{"formula": "In13Au9Ba4", "sg": "P-6m2, No. 187", "xc": "r2SCAN meta-GGA", "resistivity times mean free path along worst axis [×10⁻¹⁶ Ω m²]": 37.6}
{"formula": "Ru2TaIn", "sg": "P4/mmm", "xc": "r2SCAN meta-GGA", "resistivity times mean free path along worst axis [×10⁻¹⁶ Ω m²]": 117}
{"formula": "Al3Au2IrZr2Hf", "sg": "Amm2, No. 38", "xc": "r2SCAN meta-GGA", "resistivity times mean free path along worst axis [×10⁻¹⁶ Ω m²]": 54.9}
{"formula": "BaAlAs2", "sg": "Immm", "xc": "r²SCAN+rVV10", "resistivity times mean free path along worst axis [×10⁻¹⁶ Ω m²]": 186}